Simulation summary

Calculations on B3 BeSe with PBEsol+D3 yield a Poisson's ratio from the Hill-averaged bulk and shear moduli of 0.232, an aggregate compressional wave velocity VP of 5.905 km/s, a shear sound speed (polycrystalline) of 3.488 km/s and a Debye temperature ΘD from the average sound velocity of 450.5 K.